DFT results

Sc3Cu4Ge4 (Immm) by DFT (PBEsol) => bulk modulus 121 GPa